Hg2CuBS4 (space group I-4, no. 82) (for T = 300 K) was studied in DFT-r2SCAN, where its frequency below which heat is carried in 100 nm grains (50%) equals 40 cm-1 and its frequency below which heat is carried in 100 nm grains (90%) equals 183 cm-1.
Within DFT-HSE06, AuLaBa2O6 (space group Fm-3m, no. 225) is found to have an electronic permittivity of 5.16, a refractive index of 2.27, a birefringence of 0.000, a reflectance below the gap of 0.151 and an electronic polarisability of 22.1 Å³ per formula unit.
Within r2SCAN+U, YCrB2O6 (space group R-3, no. 148) (for T = 300 K) is found to have a frequency below which heat is carried (50%) of 79 cm-1 and a frequency below which heat is carried (90%) of 227 cm-1.
In2BiTe4 (space group P4/nnc, no. 126) was studied in HSE06+SOC, where its undoped conductivity over relaxation time (a, 600 K) equals 0.00021 ×10¹⁸ per Ω m s, its undoped conductivity over relaxation time (a, 900 K) equals 0.012 ×10¹⁸ per Ω m s, its undoped conductivity over relaxation time (c, 600 K) equals 3e-05 ×10¹⁸ per Ω m s and its undoped conductivity over relaxation time (c, 900 K) equals 0.0019 ×10¹⁸ per Ω m s.